First-principles data

crystal & symmetry & system & theory & result \\
\hline
β-strontium carbodiimide (11$\bar{2}$0) surface & No. 166 & 3.9 Å thick film & DFT (PBEsol) & electron affinity 1.77 eV \\
Pd$_4$TeSe$_3$I$_8$ & No. 8 & - & rev-vdW-DF2 & density of states N(E) averaged over approximately E$_F$ ± 0.4 eV 0.284 states/eV per atom \\